- O(2×2)/Ru(0001) surface with hcp-site O at 1/4 ML coverage, surface Ru atom (bonded to H, O and 9 Ru; 1.1 Å below the adsorbate-free surface's top heavy atom; one of 3 alike) beside reacted SiH(NMe2)3 (split into C6H18N3Si (on O) and H (on Ru)), 0.99 nm⁻² coverage: r2SCAN ΔSCF on r2SCAN+rVV10 geometries (remark: its lab check passed, but had no case like this; other products may be lower) core-level Ru 3d5/2 binding energy (from the Fermi level, calibrated to one measured line) 280.05 eV, core-level Ru 3d5/2 binding-energy shift (relative to the substrate's own line) 0.05 eV, initial-state part of the Ru 3d5/2 shift (relative to the substrate's own line) 0.14 eV, final-state (screening) part of the Ru 3d5/2 shift (relative to the substrate's own line) -0.09 eV
- *Ir(CH$_2$CHCH$_2$) → *Ir(CH$_2$CCH$_2$) + *H over Ir(111): harmonic transition-state theory on RPBE//rev-vdW-DF2 log10 of the forward rate constant in s⁻¹ (200 °C) -1.7, log10 of the forward rate constant in s⁻¹ (300 °C) 0.7, log10 of the forward rate constant in s⁻¹ (400 °C) 2.4, log10 of the backward rate constant in s⁻¹ (300 °C, per site at unit coverages) 7.5
- orthorhombic antipolar Hf$_{0.5}$Zr$_{0.5}$O$_2$ (space group No. 61, Pbca) containing scandium on 6.25% of its cation sites and charge-balancing oxygen vacancies on 1.56% of its O sites, polar-phase (001) in-plane lattice, ε$_∥$ = +1%, this phase in its lowest-energy epitaxial orientation, single quasirandom Hf$_{15}$Zr$_{15}$Sc$_2$O$_{63}$ supercell: HSE06 on r2SCAN+rVV10 geometries (remark: not checked against measurements) highest filled level relative to the polar Pca21 film's (aligned at the anions) -0.10 eV, lowest empty level relative to the polar Pca21 film's (aligned at the anions) 0.03 eV
- gaseous SiCl3(NHMe), name: trichloro(methylamino)silane: ωB97M-V without VV10//ωB97X-D3(BJ) dipole moment 2.53 D
- ZrO$_2$:Tm (Pca2₁, 12.5% cation-site substitution, 3.12% of O sites vacant for charge balance), zero pressure, one Zr$_{28}$Tm$_4$O$_{62}$ SQS: HSE06 (remark: not checked against measurements; the polar phase is strongly distorted) lattice constant a 5.255 Å, lattice constant b 5.103 Å, lattice constant c 5.130 Å
- amorphous Al2O3 on amorphous SiO2, O atom (bonded to 1 Si at 1.64 Å and 1 Al at 1.68 Å with an angle of 129°; 3.5 Å from the defect's centre; 0.7 Å into the amorphous SiO2 from the interface) at interstitial H (charge +1; 1.5 Å into the amorphous SiO2 from the interface) in a stack: r2SCAN ΔSCF on HSE06 geometries (remark: atoms' shifts narrowly missed their lab check; one small model of the interface; includes a wider rearrangement of the stack; not converged with the cell's size) core-level O 1s binding-energy shift (relative to the same atom without the defect) 0.06 eV
- amorphous In-Zn-O with In:Zn = 1:3, O atom (bonded to 1 In and 4 Zn; 3.02 Å from the defect) at an O vacancy (charge 0; the missing O was bonded to 2 In and 2 Zn; nearest metals Zn at 1.5 Å, In at 1.9 Å, In at 2.4 Å, Zn at 2.6 Å and Zn at 3.0 Å): r²SCAN (remark: not checked against measurements; a learned potential made the glass; it may ionize in a larger cell; includes a lasting rearrangement of the glass; with the core hole its sign may differ) initial-state O 1s binding-energy shift (relative to its element's mean in the defect-free film) -0.07 eV, initial-state O 1s binding-energy shift (relative to the same atom without the defect) 0.06 eV
- uncovered (110) face of molybdenum, surface Mo atom (bonded to 10 Mo, and to C and Co of the adsorbate; level with the adsorbate-free surface's top heavy atom) beside the adsorbed product of the step CoCp(CO)2 → Co(C5H5)(CO)* + CO*, 0.89 nm⁻² coverage: r2SCAN on r2SCAN+rVV10 geometries (remark: the product may have lower forms) Bader charge of Mo (ground state) 0.26 e, Bader charge of Mo (with the core hole, counting its charge) -0.21 e
- gaseous PHMe2, name: dimethylphosphine: CCSD(T)//ωB97X-D3(BJ) vertical ionization energy 9.07 eV
- clean (111) facet of Cu, reaction Hf(NEtMe)4 → C12H31HfN4* + H* (by C-H scission; Hf(NEtMe)4 = tetrakis(ethylmethylamido)hafnium) at a full inhibitor layer of acetylacetone (enol) (bound by Hacac → C5H7O2* + ½ H2; 2.7 per nm²), less one molecule per cell,, supercell area of 1.48 nm²: rev-vdW-DF2//r2SCAN+rVV10 (remark: not checked against measurements; from a constrained structure, not a true saddle; the inhibitors move aside, over an unknown barrier) transition-state energy (relative to the separated reactants) 0.15 eV, activation barrier (from the adsorbed state) 1.12 eV, shift of the transition-state energy by the inhibitor (inhibited less uninhibited surface, each at its best site) 0.91 eV
- wurtzite ZnSe, 180° domain wall, (21$\bar{3}$0) wall plane, an IDB* broken by a kink at every 2.5 cells, which steps forward by shifting these kinks along: HSE06 on r2SCAN+rVV10 geometries (remark: not checked against measurements; small changes of the gap are unreliable) calculated band gap (of a single domain, on the supercell's k-mesh) 2.4 eV, calculated band gap (with the walls, on the supercell's k-mesh) 2.4 eV, valence band edge relative to a single domain's -0.01 eV, conduction band edge relative to a single domain's 0.03 eV
- S substituting for Si at the coincidence interface of C54 TiSi2(001) with Ti-terminated TiN(111), most stable site, one solute atom per 1.38 nm², matched at 7:19 surface cells, rotated by 4.2°, TiN strained by -3.1% and -3.6%, with a the shortest axis and c the longest: r²SCAN (remark: an idealized interface, with no sites tried inside the TiN; may not be fully relaxed; the host has moments that may be an artifact; the interface was relaxed in a higher electronic state) shortest S-Ti distance from the solute 2.41 Å, shortest S-Si distance from the solute 2.48 Å, Hirshfeld magnetic moment of the S solute 0.00 μB, Voronoi volume of the S solute 14.1 Å³